Calculated properties

Sr2ZnPBi [Cmc21] by r²SCAN+rVV10 -> formation energy -1.0 eV per atom
RaIrPtO6 [P312, trigonal] by PBEsol (remark: doubtful) -> volume 16 Å³ per atom
CrHfCN [P4/mmm, tetragonal], silicon incorporated on the carbon sublattice (SiC), on 1 of 8 sublattice sites by r²SCAN -> density of states within about 0.4 eV of the Fermi level 0.177 states/eV per atom, net spin moment of the cell 0.001 μB, largest spin moment on one atom 2.702 μB
B20 PtAl, magnesium incorporated on the aluminum sublattice (MgAl), x_Mg = 6.25% by SCAN+rVV10 -> density of states within about 0.4 eV of the Fermi level 0.275 states/eV per atom
SrCa2Zn2 [Cmmm, orthorhombic], (100) slab, film thickness 8.8 Å by r²SCAN -> mean distance to the nearest neighbour 2.907 Å, distance between the film's outermost nuclei 7.189 Å, shortest distance between two atoms 2.543 Å
MgTi3O6 [R-3] by r²SCAN-L -> hole mass (harmonic mean over directions) 2.621 m_e
MgNi5, (010) film, about 11 Å thick, with Au for the outermost Ni by HSE06 (remark: doubtful) -> work function 5.0 eV
Al5GaN2P3As [Cm, monoclinic] by PET-OMat-S+D3(BJ) (machine-learned potential) -> bulk modulus 100 GPa
InAu2Sb [Pmmn], (100) surface, 4.3 Å film by PBEsol -> work function 4.3 eV
GeS2 [I-42d, tetragonal], sodium incorporated on the germanium sublattice (NaGe), on 1 of 10 sublattice sites by PBEsol -> net spin moment of the cell 1 μB, largest spin moment on one atom 0.260 μB
CuAu5Ag2In6Sn2 [Fmm2] by r²SCAN (remark: doubtful) -> density of states within about 0.4 eV of the Fermi level 0.305 states/eV per atom
Sr2Fe2OSe2F2 [I4/mmm, tetragonal], neutral iron self-interstitial (Fe_{i}), cell size N_atoms = 36 by r²SCAN -> density of states within about 0.4 eV of the Fermi level 0.192 states/eV per atom, spin polarisation near the Fermi level -97.60 %, net spin moment of the cell 34 μB, largest spin moment on one atom 3.381 μB
Cs5HF4 [I4/m, tetragonal], (110) slab, film thickness 13.4 Å by r²SCAN -> surface energy 0.2 J/m²
Gd2TaNbO8 [P2] by HSE06 -> largest spin moment on one atom 6.843 μB
inverse trirutile WV2O6, aluminum incorporated on the vanadium sublattice (Al_{V}), on 1 of 8 sublattice sites by HSE06 -> density of states within about 0.4 eV of the Fermi level 0.000 states/eV per atom, net spin moment of the cell 14 μB, largest spin moment on one atom 1.653 μB
BaInP [Pnma, orthorhombic], (100) slab, film thickness 11.4 Å by r²SCAN -> surface energy 0.8 J/m²